We ran DD-PBE0 on HSE06 geometries on the vacancy-Al pair (V<sub>O</sub>–Al<sub>Hf</sub>) in orthorhombic hafnium oxide (space group Pca2<sub>1</sub>, orthorhombic) (charge 0, spin 1/2, on the O site with 4 Hf at a mean 2.18 Å, about C1 symmetry, nucleus: Hf with 7 O at 2.06 to 2.25 Å, 3.75 Å from the atom with the most spin) (remark: the electron may be partly the host's own) and found that its Voronoi spin population of the atom is 0.005 electrons.

We ran PBEsol on HSE06 geometries on a pair made of a native C interstitial and vanadium at the Si position in 4H-silicon carbide (4H polytype, charge +1, spin 1, on the quasi-cubic site of Si, about C3v symmetry, nucleus: V with 5 C at 1.75 to 2.24 Å and 3 Si at 2.58 Å, part of the defect and with the most spin) (remark: the ground state is unsure) and found that its Voronoi spin population of the atom is 0.771 electrons.